Calculated properties

- Mn5Si3-type pentatitanium trisilicide, Co$_{Si}$ defect, 1 in 12: r2SCAN+rVV10 N(E) within ~0.4 eV of E$_{F}$ 0.732 states/eV per atom
- GeSi13C2 (Cm): MGGAC N(E) within ~0.4 eV of E$_{F}$ 0.048 states/eV per atom
- TiTa$_{3}$Mo$_{4}$ (P4/mmm), Zr$_{Ta}$ defect (site 2 of 3), 1 in 12: BEEF-vdW N(E) within ~0.4 eV of E$_{F}$ 1.112 states/eV per atom
- Ti$_{13}$Si$_{3}$ (Pmm2), As$_{Si}$ defect (site 3 of 3), 1 in 6: hybrid DFT (HSE06) N(E) within ~0.4 eV of E$_{F}$ 0.577 states/eV per atom
- Pt5PdZn2 (Pbam), neutral Pt vacancy (site 2 of 3), 32-atom cell: DFT-LDA N(E) within ~0.4 eV of E$_{F}$ 0.810 states/eV per atom
- PdTe2 (P-3m1), Re substituting for Pd, 1 in 9: TM N(E) within ~0.4 eV of E$_{F}$ 0.473 states/eV per atom
- Ba3AlO5 (I4/mcm), Cd substituting for Al, 1 in 8: hybrid DFT (HSE06) N(E) within ~0.4 eV of E$_{F}$ 0.599 states/eV per atom
- La8As3PSe4 (R-3m), Y substituting for La (next to 2 As, 1 P and 3 Se), 1 in 16: DFT (PBEsol) N(E) within ~0.4 eV of E$_{F}$ 0.423 states/eV per atom
- Ti5Au2Al (I4/mmm): r2SCAN+SOC N(E) within ~0.4 eV of E$_{F}$ 0.976 states/eV per atom
- Cu3Al (P3m1): DFT-LDA N(E) within ~0.4 eV of E$_{F}$ 0.304 states/eV per atom
- ordered ScP$_{0.5}$As$_{0.5}$ (P4/mmm): AM05 N(E) within ~0.4 eV of E$_{F}$ 0.146 states/eV per atom
- TaAu$_{5}$ (Amm2), neutral V$_{Au}$ defect (site 2 of 5), 36-atom cell: hybrid DFT (HSE06) N(E) within ~0.4 eV of E$_{F}$ 0.398 states/eV per atom
- L10 NbIr, Al$_{Ir}$ defect, 1 in 16: hybrid DFT (HSE06) N(E) within ~0.4 eV of E$_{F}$ 0.571 states/eV per atom
- W2N3 (P63/mmc), F substituting for N (6-fold site), 4.17% F: rVV10 N(E) within ~0.4 eV of E$_{F}$ 0.391 states/eV per atom
- 6R-tantalum disulfide, Ti$_{Ta}$ defect (site 1 of 2), 1 in 8: HSE06+D3(BJ) (remark: doubtful: the cells may differ in a second way, such as a distortion that only some of them made, so their differences needn't come from the stated change) N(E) within ~0.4 eV of E$_{F}$ 0.328 states/eV per atom
- Ta$_{2}$Ru$_{3}$Co$_{3}$ (P-4m2), Zr$_{Ta}$ defect (next to 8 Co and 4 Ru), 1 in 8: DFT (PBEsol) N(E) within ~0.4 eV of E$_{F}$ 1.138 states/eV per atom
- Cr3W4CN6 (P3m1): SOGGA N(E) within ~0.4 eV of E$_{F}$ 0.621 states/eV per atom
- Sc$_{2}$CoAl$_{3}$ (P6$_{3}$/mmc), neutral Co$_{Sc}$ defect, 36-atom cell: hybrid DFT (HSE06) (remark: doubtful: the cells may be in different spin or electronic states, so their differences needn't come from the stated change) N(E) within ~0.4 eV of E$_{F}$ 0.375 states/eV per atom
- Ni$_{6}$InSn (P-6m2), neutral B$_{i}$ defect, 24-atom cell: hybrid DFT (HSE06) N(E) within ~0.4 eV of E$_{F}$ 0.364 states/eV per atom
- Ti$_{2}$GaC MAX phase (P6$_{3}$/mmc): hybrid DFT (HSE06) N(E) within ~0.4 eV of E$_{F}$ 0.271 states/eV per atom
- Ti$_{2}$NbPd$_{8}$ (C2/m): WC N(E) within ~0.4 eV of E$_{F}$ 0.585 states/eV per atom
- Sc2GeSe (R-3m), neutral B interstitial, 28-atom cell: DFT-LDA N(E) within ~0.4 eV of E$_{F}$ 0.298 states/eV per atom
- Ga$_{6}$PSb$_{5}$ (Pm), neutral V$_{Sb}$ defect (site 2 of 5), 24-atom cell: DFT (r2SCAN) N(E) within ~0.4 eV of E$_{F}$ 0.113 states/eV per atom
- ScMnGe (P4/nmm): LDA+SOC N(E) within ~0.4 eV of E$_{F}$ 0.876 states/eV per atom, highest spin magnetic moment among all atomic sites 1.932 μ_B, magnitude of the largest atomic orbital magnetic moment 0.018 μ_B